Simulation summary

[DFT-HSE06] tetragonal Al2 Au1 Ti3 (No. 123), (110) surface, 8.0 Å slab: calculated band-gap energy = 0.0 eV
[PET-OMat-S (machine-learned potential)] orthorhombic In2 Ir1 La1 (No. 63): cell volume per atom = 24 Å^3/atom